Ba<sub>3</sub>SrSi<sub>2</sub>S<sub>8</sub> (#5)
functional: r²SCAN+SOC
volume: 27.8 Å³ per atom

LaAu<sub>4</sub>Ag<sub>2</sub> (#139)
functional: PET-MAD-S 1.6 (machine-learned potential)
volume: 20.2 Å³ per atom

Hf<sub>2</sub>ThO<sub>3</sub>I<sub>6</sub> (#8)
functional: HSE06+D3(BJ)
volume: 24.2 Å³ per atom

Hf<sub>2</sub>Ti<sub>2</sub>O (#123)
functional: rSCAN
volume: 16.0 Å³ per atom